compound; system; theory; remark; segregation energy from the film's middle (negative if favorable) [eV per La]
a free-standing (-111) film of 6 cation layers cut from monoclinic (P21/c) HfO2; with 2 H2O taken up on each face, doped with 1 La for Hf and 1 interstitial H per 44 Å² cell, dopants in the outermost cation layer; LDA on r2SCAN+rVV10 geometries; the same calculation in r2SCAN+rVV10 missed its lab check; -1.509